Calculated properties

- 4H-SiC(0001):H (1 H per top Si), band of the bend of SiH bonded to three C (8 modes per cell) at the reacting site after the step Si-H* + Hf(NMe2)4 → Si-Hf(NMe2)3* + HNMe2, simulation cell of 1.0 nm²: r2SCAN+rVV10 (remark: not checked against measurements; the product may have lower forms; less sure, as it couples to atoms that were held) IR band intensity per simulation cell (electric field along the surface normal) 1.4 km/mol
- water-induced Si–O bond scission in aqueous Si(OH)2F-OSiH3 (a molecular model of SiO2), associative path, 1 extra explicit water, pure water: DLPNO-CCSD(T)/CBS//B3LYP-D4 plus ωB97M-V/SMD solvation (remark: this method missed its lab check; the change with temperature is unreliable) log10 of the Eyring rate constant per bond (s⁻¹) in pure water at 80 °C -2.1, log10 of the Eyring rate constant per bond (s⁻¹) in pure water at 160 °C -0.9
- amorphous In-Ga oxide (In:Ga = 1:5), Ga atom (bonded to 4 O; 3.22 Å from the defect) at an O vacancy (charge 0; the missing O was bonded to 1 In and 2 Ga; nearest metals Ga at 1.5 Å, In at 1.8 Å, Ga at 2.3 Å, Ga at 3.2 Å and Ga at 3.4 Å): HSE06 on r2SCAN geometries (remark: such values missed their lab check; a learned potential made the glass) ⁷¹Ga quadrupolar coupling constant C_Q -7.1 MHz
- α-quartz SiO2 [P3221], Hf on Si's site next to interstitial Na, in its lowest form at each charge: HSE06 hybrid DFT (remark: not checked against measurements) minimum eigenvalue of the elastic dipole tensor P(q = +1), electron chemical potential at the VBM (positive for a defect that expands the host) 1.9 eV, elastic dipole tensor, middle principal component, q = +1, EF at VBM, positive if the defect expands the lattice 6.4 eV, maximum eigenvalue of the elastic dipole tensor Pij for q = +1 and EF = E_VBM (positive = expansive) 14.5 eV
- 2H-molybdenum(IV) telluride, tungsten interstitial (W_i): r2SCAN+rVV10 (remark: the spin is unsure; a lower state may be missing) N_unpaired (q = +2) 0.0, N_unpaired (q = +1) 1, N_unpaired (q = -1) 1, on-site magnetic moment of W in the +1 charge state, integrated over the PAW sphere 0.18 μ_B, on-site magnetic moment of W in the -1 charge state, integrated over the PAW sphere 0.08 μ_B
- a-In-Zn-O (cation ratio In:Zn = 1:2), O atom (bonded to 4 Zn; 3.92 Å from the defect) at an O vacancy (charge +2; the missing O was bonded to 1 In and 3 Zn; nearest metals Zn at 1.9 Å, Zn at 2.3 Å, In at 2.3 Å, Zn at 2.6 Å and Zn at 2.9 Å): r2SCAN meta-GGA (remark: such values missed their lab check; a learned potential made the glass) C_Q(¹⁷O) 1.28 MHz, EFG asymmetry parameter η 0.35
- cubic elemental silicon (Si) [Fd-3m], interstitial germanium atom at a 30° Shockley partial dislocation, Burgers vector 1/6⟨112⟩, line along ⟨110⟩, glide plane (111), core structure: glide set, with its core atoms paired along the line, one defect per 15.4 Å of line: r2SCAN meta-GGA distance between germanium and its closest atom in the bulk, charge +2 2.49 Å, Löwdin atomic charge on Ge in the bulk (q = +2) 0.24 e
- cubic zirconium(III) nitride (ZrN) [Fm-3m], substitutional yttrium impurity at the zirconium site (YZr): RPBE on r2SCAN geometries (remark: not checked against measurements) defect formation energy of dissolved Y, chemical potentials fixed by bulk Y and bulk Zr 0.14 eV
- acid hydrolysis of the Si–C bond in SiF3-CH2CH2SiH3 (a cluster model of SiC or SiCO) by H3O⁺ in aqueous solution, 3 extra explicit H2O, [etchant] = 1 M, associative pathway: ωB97M-V/SMD//B3LYP-D4 (remark: this method missed its lab check; the change with temperature is unreliable; probably too high, as the hydronium must stay beside the bond) ΔG‡ at 80 °C (maximum rise in G from the reactants or any prior minimum) 194.2 kJ/mol, log10(k_Eyring/s⁻¹) per bond at 80 °C with 1 mol/L etchant -15.9, ΔG‡ at 160 °C (maximum rise in G from the reactants or any prior minimum) 211.7 kJ/mol, log10(k_Eyring/s⁻¹) per bond at 160 °C with 1 mol/L etchant -12.6
- substitutional carbon (C_Hf) near the interface in an amorphous HfO2-on-SiO2 stack, both layers amorphous, 0.1 Å into the amorphous SiO2 from interface 2, at a site bonded to 7 O, Fermi level at the VBM of amorphous HfO2, against graphite and hcp Hf: r2SCAN meta-GGA (remark: one site in one model; includes a wider rearrangement of the stack; not checked against measurements) E_form(q = +1) 8.09 eV
- gallium monoarsenide (GaAs), silicon–magnesium defect pair (SiGa–MgGa), charge 0, Cs symmetry, local vibrational mode: the 6th highest of 6, mainly a stretch of As-Mg: r2SCAN meta-GGA ²⁴Mg → ²⁶Mg isotope shift of the harmonic frequency (defect Mg atom substituted) -9.1 1/cm
- rhombohedral YOF [R-3m], interstitial Pt: r2SCAN meta-GGA (remark: the spin is unsure; a lower state may be missing) N_unpaired (q = +4) 0.0, N_unpaired (q = +3) 1, N_unpaired (q = +2) 0.0, N_unpaired (q = 0) 0.0, on-site magnetic moment of Pt in the +3 charge state, integrated over the PAW sphere 0.51 μ_B
- HfO2 [Pca21], Al on Hf's site next to Ta on Hf's site, charge -1, spin 1/2, about C1 symmetry, nucleus: Ta with 7 O at 1.97 to 2.33 Å, part of the defect and with the most spin: PBEsol on HSE06 geometries (remark: transition-metal guests' couplings missed their lab check; the electron may be partly the host's own; the orbital term is left out, and may be large; the isotropic part lacks core polarization) tantalum-181 axial hyperfine constant (A∥ − a)/2 -70.3 MHz
- hydroxylated rutile SnO2(110), with 4.7 terminal OH and 4.7 bridging OH per nm², reaction O-H* + O-SnI3* → (O)2SnI2* + HI (later ligand exchange; following O-H* + SnI4 → O-SnI3* + HI; the grafted Sn is bonded to one O and one OH of the surface), 1.29 nm² cell: r2SCAN+rVV10 (remark: sensitive to the slab's thickness) ZPE contribution to the reaction energy, taken to the separated products -0.15 eV
- magnesium monoxide (MgO), vacancy–aluminum defect pair (VMg–AlMg), charge -1, atom: O with 1 Al at 1.90 Å and 4 Mg at 2.00 to 2.20 Å, 1.9 Å from the defect: r2SCAN meta-GGA net Bader charge on O in the ground state -1.66 e, shift in the QTAIM atomic charge of O from its value in the defect-free crystal 0.01 e
- germanium (Ge), nitrogen–carbon defect pair (NGe–CGe), at the measured lattice, charge 0, C3v symmetry, local vibrational mode: the highest of 3, 2-fold degenerate: RPBE (remark: the cell may be too small) harmonic vibrational frequency (64-site supercell, single k-point) 662 1/cm
- fluorinated β-Ga2O3(010) with 2.9 terminal F and 8.7 μ-F per nm², etch step *GaF2 + HCl(g) → *GaF2-Cl + H (on 1 O) (HCl splitting its H-Cl bond), at a site with one Ga that starts bonded to F at 1.75, F at 1.99, O at 1.87, O at 1.87 and O at 2.05 Å, 1.37 nm² cell: transition-state theory on rev-vdW-DF2//r2SCAN+rVV10 (remark: not checked against measurements; the surface is metastable, as it has a lower form) log10 of the reaction rate per free site in s⁻¹ from the gas phase at 1 Torr and 25 °C 4.6, log10 of the reaction rate per free site in s⁻¹ from the gas phase at 1 Torr and 250 °C 3.5, log10 of the reaction rate per free site in s⁻¹ from the gas phase at 1 Torr and 600 °C 3.1, log10 of the rate constant in s⁻¹ for reaction from the adsorbed state at 25 °C 5.3, log10 of the rate constant in s⁻¹ for reaction from the adsorbed state at 250 °C 8.4, log10 of the rate constant in s⁻¹ for reaction from the adsorbed state at 600 °C 10.0
- a-Ga-Zn-O (cation ratio Ga:Zn = 2:1), Ga atom (bonded to 5 O; 3.60 Å from the defect) at an O vacancy (charge 0; the missing O was bonded to 3 Ga; nearest metals Ga at 1.5 Å, Ga at 1.9 Å, Ga at 2.2 Å, Ga at 3.1 Å and Zn at 3.4 Å): r2SCAN meta-GGA (remark: such values missed their lab check; a learned potential made the glass; includes a lasting rearrangement of the glass; the sign means little, as η is near 1) ⁷¹Ga quadrupolar coupling constant C_Q 12.9 MHz, EFG asymmetry parameter η 0.93
- amorphous GeSe2, one N2 molecule, at one cell's lowest site, centred 3.3 Å from the nearest atom of the undisturbed glass, closest contact N to Se 3.42 Å: rev-vdW-DF2 on r2SCAN+rVV10 geometries (remark: not checked against measurements; a learned potential made the glass) incorporation energy relative to the isolated gas species (negative if bound) -0.19 eV
- N_O-H complex near the a-Al2O3/a-InGaZnO4 interface, 0.2 Å into the a-InGaZnO4 from interface 1: HISS (remark: one site in one model; includes a wider rearrangement of the stack; not checked against measurements) binding energy of H relative to a free H atom (positive if bound), charge state +2 before and after binding 2.89 eV
- an NbOI2-type monolayer of NbOI2, at +4% strain along the halogen-bridged axis with the other axis held, relaxed from a polar start: DFT (PBEsol) (remark: the same calculation in r2SCAN+rVV10 missed its lab check; it has no polar well) polar displacement of the metal sublattice along the M–O chain axis 0.024 Å
- GaF3(01-12), fivefold site, reaction Ga* + 3 F* + 2 CO(g) → Ga vacancy + GaF3(CO)2(g) at a top Ga atom (originally bonded to 5 F), cell area 2.01 nm²: RPBE//r2SCAN+rVV10 (remark: not checked against measurements) overall reaction energy per atom removed 1.80 eV
- adsorbed SiHF3 on Pt(111): rev-vdW-DF2 (remark: some starts fell apart, so it may be short-lived) fluorine–silicon bond length in the adsorbate 1.59 Å, silicon–hydrogen bond length in the adsorbate 1.47 Å
- H2O2/NH3 oxidation of the Ge-Ge bond in GeH(GeH3)2-GeH3, a cluster model of germanium, in water, one-step oxidation by 1 molar preassociated etchant with 3 added explicit waters: LC-ωPBE-D3(BJ)/SMD//B3LYP-D4 (remark: this method missed its lab check; the change with temperature is unreliable; ωB97M-V's barriers for Ge and SiGe are far above those from measured etch rates) log10 of the reaction rate per bond in 1/s from the Eyring equation at 80 °C with the preassociated etchant complex at 1 M -13.8